{"compound": "0.5 ML O(3-fold hollow)/Mo(110)-(2×1)", "system": "C atom (bonded to O and Ru) of intact adsorbed tricarbonyl(2,3-dimethylbutadiene)ruthenium, adsorbate coverage of 0.89 per nm²", "method": "PBEsol ΔSCF on r2SCAN+rVV10 geometries", "remark": "its lab check passed, but had no case like this; at best metastable, as a reacted form is lower", "core-level C 1s binding energy (from the Fermi level, calibrated to one measured line) [eV]": 286.55}
{"compound": "pristine TiN(100)", "system": "C atom (bonded to 2 O, and to N of the surface) of intact adsorbed CO2, adsorbate coverage of 0.86 per nm²", "method": "r2SCAN ΔSCF on r2SCAN+rVV10 geometries", "remark": "its lab check passed, but had no case like this", "core-level C 1s binding energy (from the Fermi level, calibrated to one measured line) [eV]": 288.12}
{"compound": "Ir(111)-(2×2)-O (θ = 1/4, fcc sites)", "system": "C atom (bonded to H and 2 C, and to Ir of the surface) of intact adsorbed hexafluoroacetylacetone (enol), adsorbate coverage of 0.98 per nm²", "method": "RPBE ΔSCF on r2SCAN+rVV10 geometries", "remark": "its lab check passed, but had no case like this; a bond of the surface opens", "core-level C 1s binding energy (from the Fermi level, calibrated to one measured line) [eV]": 284.04}
{"compound": "bare C54-TiSi2(001)", "system": "C atom (in C2H5; bonded to 2 H and C, and to Si of the surface) of reacted GaEt3 (split into C4H10Ga (on Si and Ti) and C2H5 (on Si and Ti)), coverage 0.64 per nm²", "method": "PBEsol ΔSCF on r2SCAN+rVV10 geometries", "remark": "its lab check passed, but had no case like this; the thin slab distorts; the surface is metastable, as it has a lower form; other products may be lower", "core-level C 1s binding energy (from the Fermi level, calibrated to one measured line) [eV]": 284.32}
{"compound": "bare W(110) surface", "system": "C atom (bonded to 3 C and Ru; one of 3 alike) of intact adsorbed (2,4-dimethylpentadienyl)(ethylcyclopentadienyl)ruthenium, adsorbate coverage of 0.88 per nm²", "method": "RPBE ΔSCF on r2SCAN+rVV10 geometries", "remark": "its lab check passed, but had no case like this; partly dissociated, with a bond stretched by over 18%", "core-level C 1s binding energy (from the Fermi level, calibrated to one measured line) [eV]": 284.93}
{"compound": "pristine AlN(101̄0)", "system": "C atom (in CH3In; bonded to 3 H and In) of reacted InMe3 (split into CH3In (on N) and 2 × CH3 (on Al)), adsorbate coverage of 1.08 per nm²", "method": "r2SCAN ΔSCF on r2SCAN+rVV10 geometries", "remark": "its lab check passed, but had no case like this; other products may be lower", "core-level C 1s binding energy (from the vacuum level of the adsorbate-free surface, calibrated to one measured line) [eV]": 289.48}
{"compound": "a-InGaZnO₄ (6.9 OH/nm²)", "system": "C atom (in C2H6Al; bonded to 3 H and Al; one of 2 alike) of reacted AlMe3 (split into C2H6Al (on O) and CH3 (on Ga)), adsorbate coverage of 0.86 per nm²", "method": "PBEsol ΔSCF on r2SCAN+rVV10 geometries", "remark": "its lab check passed, but had no case like this; one small patch, and a learned potential made the glass; the surface is metastable, as it has a lower form; other products may be lower", "core-level C 1s binding energy (from the vacuum level of the adsorbate-free surface, calibrated to one measured line) [eV]": 288.24}
{"compound": "bare Ru(0001) surface", "system": "C atom (bonded to H, O and C, and to 2 Ru of the surface) of intact adsorbed MeCHO, adsorbate coverage of 0.99 per nm²", "method": "r2SCAN ΔSCF on r2SCAN+rVV10 geometries", "remark": "at best metastable, as a reacted form is lower", "core-level C 1s binding energy (from the Fermi level, calibrated to one measured line) [eV]": 285.60}
{"compound": "gaseous isobutane", "system": "C atom (bonded to 3 H and C; one of 3 alike), free gas-phase molecule", "method": "PBEsol ΔSCF on r2SCAN+rVV10 geometries", "core-level C 1s binding energy (from the vacuum level, calibrated to one measured line) [eV]": 290.42, "core-level C 1s binding-energy shift (relative to C bonded to 4 H in gaseous CH4) [eV]": -0.42}
{"compound": "dried a-SiO₂ slab with a free OH coverage of 1.4 nm⁻² and strained Si exposed at the surface", "system": "C atom (bonded to H and 2 C; C-C 1.37 to 1.41 Å) of intact adsorbed pyrrole, adsorbate coverage of 0.69 per nm²", "method": "PBEsol ΔSCF on r2SCAN+rVV10 geometries", "remark": "its lab check passed, but had no case like this; one small patch, and a learned potential made the glass; the surface is metastable, as it has a lower form", "core-level C 1s binding energy (from the vacuum level of the adsorbate-free surface, calibrated to one measured line) [eV]": 291.40}
{"compound": "Si(100)-(2×1), with one H on each dimer atom", "system": "C atom (in C13H17HfO; bonded to H, 2 C and Hf; one of 8 alike) of the adsorbed product of the step Si-H* + Hf(MeCp)2Me(OMe) → Si-Hf(MeCp)2(OMe)* + CH4, coverage 0.85 per nm²", "method": "r2SCAN ΔSCF on r2SCAN+rVV10 geometries", "remark": "its lab check passed, but had no case like this; the product may have lower forms", "core-level C 1s binding energy (from the vacuum level of the adsorbate-free surface, calibrated to one measured line) [eV]": 289.50}
{"compound": "amorphous Al2O3 with 7.2 OH per nm²", "system": "C atom (bonded to 3 H and S) of intact adsorbed MeSH, coverage 0.90 per nm²", "method": "HSE06 ΔSCF on r2SCAN+rVV10 geometries", "remark": "its lab check passed, but had no case like this; one small patch, and a learned potential made the glass; the surface is metastable, as it has a lower form", "core-level C 1s binding energy (from the vacuum level of the adsorbate-free surface, calibrated to one measured line) [eV]": 291.13}